crystal & system & method & remark & ¹⁷O isotropic hfcc [MHz] & ¹⁷O hyperfine coupling Axx (smallest-magnitude principal value) [MHz] & principal ¹⁷O HFCC (middle in magnitude) [MHz] & principal ¹⁷O HFCC (largest in magnitude) [MHz] \\
\hline
InGaZnO4 with an amorphous structure & O atom (neighbours Ga at 1.86 Å (which has 4 O), Zn at 1.91 Å (4 O), Zn at 1.97 Å (4 O); 2.43 Å from the defect) at interstitial H (charge 0; as H on metal; nearest metals Zn at 1.8 Å, Zn at 2.7 Å, Ga at 3.0 Å, Ga at 3.3 Å and Ga at 3.3 Å) & LAK on r2SCAN geometries & a learned potential made the glass; this form is never the stable one in HSE06 & -57.9 & -39.1 & -39.7 & -95.0 \\